Y8Al3Ge9 (C2/m) by r²SCAN => average Bader volume of Y 16.6 Å³, average Bader volume of Al 17.2 Å³, average Bader volume of Ge 27.2 Å³
TaNbFe2Sb2 (Pm) by r²SCAN => average Bader volume of Ta 15.6 Å³, average Bader volume of Nb 15.2 Å³, average Bader volume of Fe 14.1 Å³, average Bader volume of Sb 22.3 Å³
SmTe3 (Cmcm) by r2SCAN+rVV10 => average Bader volume of Sm 19.2 Å³, average Bader volume of Te 34.5 Å³
Ba2LuInS5 (Cmc21) by r2SCAN+rVV10 => average Bader volume of Ba 25.8 Å³, average Bader volume of Lu 14.2 Å³, average Bader volume of In 17.9 Å³, average Bader volume of S 30.2 Å³